Calculated properties

| crystal | case | method | remark | ICOHP_avg,before of retained Pd–Pd back bonds for surface Pd that ends up bonded to 1 added O [eV] | average back-bond ICOHP to Pd after surface modification (unbroken bonds, surface Pd with 1 added O) [eV] |
|---|---|---|---|---|---|
| initially bare Pd(111), after adsorbing 11.4 O per nm² | 0.79 nm² cell | r2SCAN+rVV10 | a rebuilt layer, which a real surface needn't reach; from a provisional projection; its electronic state is in doubt; r2SCAN+rVV10's magnetism here may be an artefact | -0.89 | -0.87 |